PET-OMAD-S (machine-learned potential) run on CsRbPdSe2 (Imm2), (010) slab, 7.6 Å film finished: specific surface energy = 0.35 J/m²
HSE06 run on ZnO (I4/m), (110) slab, 17.4 Å film finished: mean nearest-neighbor separation = 1.910 angstrom, z_max − z_min of the slab's atomic positions = 15.37 angstrom, shortest nearest-neighbor distance = 1.887 angstrom